DFT results

Formula  System  Theory  Remark  d(Cl_mol···H_inh), shortest [Å]  z(Hf, precursor) − z(top heavy atom, undisturbed layer) [Å]  Total Bader charge of the adsorbed molecule [e]
W(110) (clean surface)  HfCl4 adsorbed on a full inhibitor layer of pinacolborane (bound by HBpin → BC6H12O2* + ½ H2; 2.7 per nm²), simulation cell cross-section 1.48 nm²  r2SCAN+rVV10  it binds more strongly between the inhibitors  2.93  2.4  -0.08